In4SSe2Te (space group P3m1, no. 156), neutral vacancy on the In sublattice (site 1 of 4), 32-atom supercell by PBE+D3(BJ) → mean outward NN displacement Δr around the defect 0.120 Å, maximum host-atom displacement 0.851 Å
C3Si7 (space group Cm, no. 8), neutral vacancy on the Si sublattice (site 7 of 7), 30-atom supercell by GGA-PBE → mean outward NN displacement Δr around the defect -0.026 Å, maximum host-atom displacement 2.072 Å
monoclinic GaTe, neutral vacancy on the Te sublattice (site 3 of 3), 36-atom supercell by PBE+D3(BJ) → mean outward NN displacement Δr around the defect -0.178 Å, maximum host-atom displacement 0.703 Å
GeN4Si2 (space group Pm, no. 6), neutral vacancy on the N sublattice (site 3 of 8), 28-atom supercell by GGA-PBEsol → mean outward NN displacement Δr around the defect -0.099 Å, maximum host-atom displacement 0.149 Å
HfO4V (space group Pmn21, no. 31), neutral Hf-on-vanadium antisite defect, 24-atom supercell by r2SCAN meta-GGA → mean outward NN displacement Δr around the defect 0.092 Å, maximum host-atom displacement 0.176 Å
Al3N4Sc (space group Pm-3m, no. 221), neutral vacancy on the N sublattice (next to 6 Al), 32-atom supercell by GGA-PBE → mean outward NN displacement Δr around the defect 0.066 Å, maximum host-atom displacement 0.066 Å
Cr2P3W (space group P-6m2, no. 187), neutral W-on-Cr antisite defect, 24-atom supercell by GGA-PBEsol → mean outward NN displacement Δr around the defect 0.069 Å, maximum host-atom displacement 0.072 Å
stishovite (SiO2) (space group P42/mnm), neutral O vacancy, 24-atom cell by GGA-PBE → mean outward NN displacement Δr around the defect -0.043 Å, maximum host-atom displacement 0.084 Å
InPd (space group P4/mmm, no. 123), neutral vacancy on the Pd sublattice, (001)-oriented, in-plane biaxial strain of +1%, supercell size 32 atoms by GGA-PBE → mean outward NN displacement Δr around the defect -0.051 Å, maximum host-atom displacement 0.052 Å
Al3As2P (space group Imm2, no. 44), neutral vacancy on the As sublattice, 30-atom supercell by GGA-PBE → mean outward NN displacement Δr around the defect -0.230 Å, maximum host-atom displacement 0.500 Å
C3Hf4N (space group Pm-3m, no. 221), neutral vacancy on the C sublattice, 32-atom supercell by r2SCAN meta-GGA → mean outward NN displacement Δr around the defect 0.084 Å, maximum host-atom displacement 0.088 Å
CHfNTi (space group R3m, no. 160), neutral vacancy on the N sublattice, 28-atom supercell by GGA-PBEsol → mean outward NN displacement Δr around the defect 0.073 Å, maximum host-atom displacement 0.108 Å
rock salt LaSb, neutral vacancy on the Sb sublattice, 32-atom supercell by r2SCAN meta-GGA → mean outward NN displacement Δr around the defect 0.067 Å, maximum host-atom displacement 0.067 Å
LiGaAsI (space group R3m), neutral As vacancy, 28-atom cell by GGA-PBE → mean outward NN displacement Δr around the defect 0.017 Å, maximum host-atom displacement 0.690 Å
GeSi7 (space group P-43m, no. 215), neutral vacancy on the Si sublattice (next to 4 Si), 32-atom supercell by r2SCAN meta-GGA → mean outward NN displacement Δr around the defect -0.269 Å, maximum host-atom displacement 0.428 Å
WMoS2Se2 (space group P3m1), neutral S vacancy (site 2 of 4), 36-atom cell by PBE+D3(BJ) → mean outward NN displacement Δr around the defect 0.015 Å, maximum host-atom displacement 0.082 Å
O4SiZr (space group Imm2, no. 44), neutral vacancy on the O sublattice (site 2 of 4), 36-atom supercell by GGA-PBEsol → mean outward NN displacement Δr around the defect -0.339 Å, maximum host-atom displacement 0.343 Å
GeO8Ti2V (space group Cmm2, no. 35), neutral vacancy on the O sublattice (site 3 of 4), 24-atom supercell by GGA-PBE → mean outward NN displacement Δr around the defect 0.290 Å, maximum host-atom displacement 0.429 Å
AlAs2Ga5P4 (space group P3m1, no. 156), neutral vacancy on the P sublattice (site 4 of 4), 36-atom supercell by GGA-PBEsol → mean outward NN displacement Δr around the defect -0.208 Å, maximum host-atom displacement 0.346 Å
MnPd2 (space group Pnma), neutral Pd vacancy (site 1 of 2), 24-atom cell by r2SCAN meta-GGA → mean outward NN displacement Δr around the defect -0.035 Å, maximum host-atom displacement 0.107 Å
In3AlN4 (space group R3m), neutral In vacancy (site 1 of 3), 32-atom cell by GGA-PBE (remark: doubtful) → mean outward NN displacement Δr around the defect 0.145 Å
L12 MnPt3 (space group Pm-3m), neutral Mn vacancy, 32-atom cell by GGA-PBE → mean outward NN displacement Δr around the defect -0.026 Å, maximum host-atom displacement 0.026 Å
Al4As2GaInP4 (space group C2, no. 5), neutral vacancy on the Al sublattice (site 4 of 4), 48-atom supercell by GGA-PBEsol → mean outward NN displacement Δr around the defect -0.282 Å, maximum host-atom displacement 0.444 Å
AlGaIn2O6 (space group R3, no. 146), neutral Ga-on-In antisite defect (site 1 of 2), 40-atom supercell by GGA-PBE → mean outward NN displacement Δr around the defect -0.111 Å, maximum host-atom displacement 0.160 Å
AsGa2InSb2 (space group P3m1, no. 156), neutral vacancy on the Sb sublattice (next to 4 Ga), 24-atom supercell by GGA-PBEsol → mean outward NN displacement Δr around the defect -0.186 Å, maximum host-atom displacement 0.832 Å
AsBeLi (space group P4/nmm, no. 129), neutral vacancy on the As sublattice, 48-atom supercell by GGA-PBE → mean outward NN displacement Δr around the defect -0.089 Å, maximum host-atom displacement 0.179 Å
CHf3N5Zr3 (space group P2/m, no. 10), neutral vacancy on the Zr sublattice (next to 6 N), 24-atom supercell by GGA-PBEsol → mean outward NN displacement Δr around the defect 0.075 Å, maximum host-atom displacement 0.081 Å
AsClO4Y4 (space group P2/m, no. 10), neutral vacancy on the Y sublattice (site 2 of 2), 30-atom supercell by GGA-PBE → mean outward NN displacement Δr around the defect 0.327 Å, maximum host-atom displacement 0.764 Å
Al6CoRu3 (space group P3m1, no. 156), neutral vacancy on the Al sublattice (site 2 of 6), 30-atom supercell by GGA-PBEsol → mean outward NN displacement Δr around the defect -0.047 Å, maximum host-atom displacement 0.209 Å
SnSSe (space group P3m1), neutral Se vacancy (site 1 of 2), 24-atom cell by r2SCAN+rVV10 → mean outward NN displacement Δr around the defect 0.015 Å, maximum host-atom displacement 0.589 Å
AsIn2P (space group R3m, no. 160), neutral vacancy on the As sublattice (site 1 of 2), 32-atom supercell by GGA-PBE → mean outward NN displacement Δr around the defect -0.155 Å, maximum host-atom displacement 0.164 Å
GeO8SiSn2 (space group C2, no. 5), neutral Si-on-Sn antisite defect, 24-atom supercell by r2SCAN meta-GGA → mean outward NN displacement Δr around the defect -0.320 Å, maximum host-atom displacement 0.373 Å